Computed values

At the r²SCAN level, hexagonal B₄LiMo (P6/mmm) shows a magnetization M of 0.00 μB/atom.

According to a learned potential, harmonic, on a structure that the potential relaxed and DFT didn't, hexagonal GeHfIr (P6̄2m) has a lowest Γ-point optical phonon frequency from a machine-learned potential (negative if imaginary) of 14 cm^-1, a highest Γ-point phonon frequency without LO-TO splitting (machine-learning potential) of 268 cm^-1, a minimum phonon frequency over cell-doubling q-points with a machine-learned interatomic potential (negative values denote imaginary frequencies) of 44 cm^-1, a largest imaginary phonon frequency from a machine-learning potential (given as negative, 0 if none) of 0 cm^-1, a phonon ω_max (MLIP) of 282 cm^-1 and an average vibrational frequency calculated with a machine-learned force field of 154 cm^-1.

At the r2SCAN+rVV10 level, hexagonal K₂O₉Si₄ (P6₃/m) shows a wavenumber of the lowest optical phonon at the Γ point of 89 cm^-1 and a highest optical phonon frequency for q → 0 including the nonanalytic term of 1209 cm^-1.

According to r2SCAN+D4, averaged at 300 K, Cu2IBr (Pnma) has an average effective mass of holes of 2.09 m0.

According to GGA-PBEsol, tetragonal Au₄BaCd₂ (I4/mmm) has a full-QHA α_V/3 at 300 K (PBEsol) of 26.6 10⁻⁶/K, a PBEsol thermal expansion mode cancellation ratio −α_neg/α_pos at 300 K of 0.0 % and a PBEsol thermal expansion mismatch with 21 × 10⁻⁶/K (average linear coefficient at 300 K) of 0.3 10⁻⁶/K.

According to PET-OMat, harmonic (on a structure that the potential relaxed and DFT didn't), tetragonal CaP₂Tc₂ (I4/mmm) has a lowest Γ-point optical phonon frequency from a machine-learned potential (negative if imaginary) of 155 cm^-1, a highest Γ-point phonon frequency without LO-TO splitting (machine-learning potential) of 366 cm^-1, a minimum phonon frequency over cell-doubling q-points with a machine-learned interatomic potential (negative values denote imaginary frequencies) of 78 cm^-1, a largest imaginary phonon frequency from a machine-learning potential (given as negative, 0 if none) of 0 cm^-1, a phonon ω_max (MLIP) of 378 cm^-1 and an average vibrational frequency calculated with a machine-learned force field of 233 cm^-1.

At the r2SCAN+rVV10 level, orthorhombic BrNSi (Pca2₁) shows a mass density of 3.60 g/cm3, an energy above the lowest-energy combination of other phases of 6 meV atom⁻¹ and an E_coh per atom of 4.85 eV atom⁻¹.

According to r2SCAN, for the best-conducting or the mean polarisation, tetragonal Bi₄Hg₃Na₂Pb (P4/mmm) has an energy ħω_pl of the lowest plasma resonance (highest-conductivity or mean polarisation) of 11.22 eV.